{"compound": "dolomite-type MgB₂SnO₆", "method": "LDA", "mean clamped-ion dielectric constant": 3.492, "long-wavelength index of refraction (isotropic average)": 1.869, "birefringence n_∥ − n_⊥ relative to the optic axis": -0.158}
{"compound": "lead tungsten sulfide Pb₃WS₆", "space_group": "Fm3̄m", "system": "lattice fixed to that of Ba₃WS₆", "method": "r²SCAN", "remark": "doubtful: the gap is so narrow that the bands may be crossed or inverted", "calculated bandgap [eV]": 0.04}
{"compound": "2H-SnS2", "space_group": "P-3m1", "system": "+3% biaxial strain in the (0001) plane", "method": "PBEsol+D3(BJ)", "E_strained − E_unstrained [meV/atom]": 14.72, "mean in-plane normal stress in the tension-positive convention [GPa]": 3.592}
{"compound": "ruthenium nickel silicide RuNi₂Si₆", "space_group": "P3̄m1", "system": "(0001) plane strained biaxially by +2.4%", "method": "PET-OMat-S (machine-learned potential)", "E_strained − E_unstrained [meV/atom]": 10.91, "mean in-plane normal stress in the tension-positive convention [GPa]": 5.365}
{"compound": "TaNbAsP", "space_group": "Cm", "method": "PBE", "average DOS within approximately ±0.2 eV of the Fermi level [states/eV per atom]": 0.160}
{"compound": "Sn5SeTe4", "space_group": "I4/mmm", "system": "on the lattice of Pb5SeTe4", "method": "PBEsol", "calculated bandgap [eV]": 0.00}
{"compound": "Hf₂Ag intermetallic", "space_group": "I4/mmm", "method": "PBEsol", "atomic volume [Å³/atom]": 19.9}
{"compound": "PtSSe", "system": "ultrathin sheet, biaxially strained in plane by -0.8%", "method": "rVV10", "E_strained − E_unstrained [meV/atom]": 1.562, "average in-plane stress σ_2D (+ tensile, − compressive) [N/m]": -0.782}